crystal, symmetry, system, functional, density of states within about 0.4 eV of the Fermi energy [states/eV per atom]
Y4C2Te, P21/m, "neutral Te vacancy, 28-atom cell", PBEsol, 0.607
hexagonal Zr3Nb2Ge3, No. 193, -, PBEsol, 0.601
MgAuAg3, C2/c, "Cu substituting for Mg, 1 in 6", PBEsol, 0.266
tetragonal TiV4Mo3, No. 123, -, r2SCAN, 1.210